Computed values

With r²SCAN, we obtain for the point defect Zn_In in barium indate (Ba2In2O5) in C2/c (substituted fraction x = 1/8) (remark: doubtful: the result may have an error that comes from the set-up or the analysis) an average distance from the dopant site to its 5 nearest neighbors of 2.170 angstrom.